Computed values

Zr4RuCu in Cmmm, orthorhombic by MACE-MPA-0 (machine-learned potential) → bulk modulus 142 GPa
ordered ScTe0.5S0.5 in R3m, rhombohedral, (11-20) in-plane biaxial strain of -2% by vdW-DF (remark: doubtful: the average over energy may be far from the value at the Fermi level itself, and can even change the other way) → near-Fermi-level density of states (DOS, window half-width ≈ 0.2 eV) 0.252 states/eV per atom